Simulation summary

[LAK on r²SCAN geometries] amorphous In-Ga-Zn oxide (In:Ga:Zn = 2:1:3), Zn atom (bonded to 4 O at 1.88 to 2.23 Å), defect-free, quenched sample 4 (remark: such values missed their lab check; a learned potential made the glass): zinc-67 quadrupolar coupling C_Q = 28.7 MHz
[r2SCAN] gallium zinc oxide (amorphous, 1 Ga per 1 Zn), Zn atom (bonded to 4 O; 3.85 Å from the defect) at interstitial H (charge -1; as a hydroxyl; nearest metals Zn at 2.4 Å, Ga at 2.4 Å, Zn at 2.4 Å, Zn at 2.6 Å and Ga at 3.2 Å) (remark: such values missed their lab check; a learned potential made the glass; metals trap two of the electrons; includes a lasting rearrangement of the glass; the sign means little, as η is near 1): zinc-67 quadrupolar coupling C_Q = -20.6 MHz, electric-field-gradient (EFG) asymmetry η = 0.96
[r2SCAN] gallium zinc oxide (amorphous, 5 Ga per 1 Zn), O atom (bonded to 3 Ga; 3.78 Å from the defect) at an O vacancy (charge +2; the missing O was bonded to 2 Ga and 1 Zn; nearest metals Ga at 2.1 Å, Ga at 2.5 Å, Zn at 2.6 Å, Ga at 2.9 Å and Ga at 3.3 Å) (remark: not checked against measurements; a learned potential made the glass; includes a lasting rearrangement of the glass; without the cell's charged background, about 0.2 eV higher per unit of positive charge; with the core hole its sign may differ): initial-state O 1s core-level shift (CLS) from the mean O binding energy in the defect-free film = 0.05 eV, O 1s binding energy shift in the initial-state approximation, relative to the same atom without the defect = 0.26 eV
[PBEsol] a-Ru₅₄Si₃₆N₁₀, melt-quenched (remark: a learned potential made the glass): closest N···N contact = 2.51 Å, separation of the closest N–Si pair = 1.72 Å, separation of the closest N–Ru pair = 1.88 Å, closest Si···Si contact = 2.35 Å, separation of the closest Si–Ru pair = 2.26 Å, closest Ru···Ru contact = 2.49 Å
[harmonic transition-state theory on RPBE//rev-vdW-DF2] the reaction Rh(CH2CHCH2)3* → Rh(CH2CHCH2)2* + CH2CHCH2* on Rh(211) precovered with 7.3 CO per nm², 1.78 nm² cell (remark: an adsorbed state may be short-lived; may be too fast, as any rise to the separated fragments isn't counted; the reactant is unbound in this method, so this means little): log10(k_1/s⁻¹), forward step, T = 200 °C = 11.9, log10(k_1/s⁻¹), forward step, T = 300 °C = 12.0, log10(k_1/s⁻¹), forward step, T = 400 °C = 12.1
[RPBE on rescaled r²SCAN geometries] Ru (space group No. 194), defect pair of aluminum and off-center fluorine, each replacing one ruthenium atom,, 96-site supercell, 1.83 Å apart, on lattice sites 2.71 Å apart, sharing 3 host neighbours, F beside 4 Ru (remark: the same calculation in r2SCAN missed its lab check on indium's pairs in Cu and Ag; may include binding to the vacancy beside F; the interaction reaches far, so further shells and periodic images may matter): binding energy E_b (positive values indicate an attractive interaction) = 0.668 eV
[binary-encounter-Bethe (BEB) theory on G0W0 levels//ωB97X-D3(BJ)] gaseous nOctSH, name: 1-octanethiol (remark: this method missed its lab check): total electron-impact ionization cross section at the peak = 27.6 Å²
[r²SCAN molecular dynamics] bare Mo(110) surface, one impact of a neutral 50 eV Ar atom, incident along the normal, on a line that passes 0.87 Å from Mo at the top and 0.84 Å from Mo 2.1 Å below the top, slab at 0 K, depths below the host's highest atom, negative above it (remark: one trajectory, not a mean): depth of the projectile at t = 0.8 fs = -4.12 Å, depth of the projectile at t = 5 fs = -3.47 Å, depth of the projectile at t = 9.2 fs = -2.82 Å, depth of the projectile at t = 13.4 fs = -2.17 Å, depth of the projectile at t = 17.7 fs = -1.52 Å, depth of the projectile at t = 23 fs = -0.92 Å
[binary-encounter-Bethe (BEB) theory on G0W0 levels//ωB97X-D3(BJ)] gaseous Zn(NHtBu), name: (tert-butylamido)zinc (remark: this method missed its lab check): total electron-impact ionization cross section at the peak = 17.6 Å²
[r2SCAN] interstitial F in amorphous In-Zn oxide (In:Zn = 1:3), charge -1, as a fluoride ion, with F bonded to Zn at 1.96 Å, Zn at 2.05 Å (remark: a learned potential made the glass): highest harmonic frequency from a partial Hessian of the defect atoms only = 410 1/cm
[DD-r²SCAN] w-AlN, Cl_N defect, net spin 0 μB at charge 0 and 1 μB at charge -1 (remark: such values missed their lab check): emission FWHM at 0 K for hole capture in charge state -1 = 0.55 eV
[rev-vdW-DF2] Al(acac)I2* = AlI₂* + acac* on NiAl(100) (Al-terminated), acac: acetylacetonate (remark: this method missed its lab check; a lower path, on which other bonds change too, may exist; only an estimate, as no saddle converged): E_TS − E_IS, with the adsorbed reactant as initial state = 0.81 eV, transition-state energy relative to the gas-phase reactant = -2.93 eV
[r²SCAN ΔSCF on r²SCAN+rVV10 geometries] pristine Ta(110), surface Ta atom (bonded to 10 Ta, and to Cl of the adsorbate; 0.1 Å above the adsorbate-free surface's top heavy atom; one of 6 alike) beside reacted SiCl4 (split into ClSi (on Ta) and 3 × Cl (on Ta)), coverage 0.81 per nm² (remark: its lab check passed, but had no case like this; other products may be lower): Ta 4f7/2 core-level binding energy (CLBE, Fermi-level reference, aligned to one measured peak) = 22.03 eV, ΔE_B(Ta 4f7/2) relative to the substrate line = 0.46 eV, initial-state contribution to the Ta 4f7/2 core-level shift relative to the substrate peak = 0.53 eV, screening component of the substrate-referenced tantalum 4f7/2 binding-energy shift = -0.07 eV
[PBEsol] Mg-Sn co-doped wurtzite GaN with 16.7% Mg and 16.7% Sn on the cation sites, stress-free, one quasi-random Ga32Mg8Sn8N48 cell, uniform polarization reversal through the layered hexagonal structure (remark: the same calculation in r2SCAN+rVV10 missed its lab check; real films switch at far lower fields): intrinsic switching field from the maximum slope of the energy path, forward = 31.2 MV/cm, theoretical intrinsic coercivity from the steepest slope of the polarization-reversal path, backward = 30.9 MV/cm
[r²SCAN+rVV10] α-PdCl₂(110) surface, reaction Pd* + Cl* + H2(g) → PdH* + HCl(g) at a top Pd atom (originally bonded to 4 Cl), 1.55 nm² cell (remark: not checked against measurements): reaction energy of ligand uptake = 0.94 eV
[r2SCAN] an extra Sc atom in amorphous La2O3, charge +3, Fermi level at mid-gap, mean over cells' lowest sites (remark: not checked against measurements; a learned potential made the glass; the glass settled further in some cells): solution energy relative to bulk Sc = -6.54 eV, incorporation energy relative to an isolated Sc atom = -10.55 eV